According to r2SCAN, Ba₂IrPtGe (space group #129) has a field gradient Vzz (Ir) of 1.09 ×10²¹ V/m², a field gradient's asymmetry (Ir) of 0.00, a quadrupole coupling size (Ir) of 21.4 MHz, a highest NQR line (Ir) of 10.7 MHz, a field gradient Vzz (Pt) of 7.02 ×10²¹ V/m² and a field gradient's asymmetry (Pt) of 0.00.
At the HSE06 with spin–orbit coupling level, the Al₀.₁₈₇₅Ga₀.₈₁₂₅As₀.₃₇₅Sb₀.₆₂₅/GaSb interface, strained to GaSb (001) shows an electron barrier from the first layer into the second of 0.177 eV and a theoretical first layer's gap of 0.558 eV.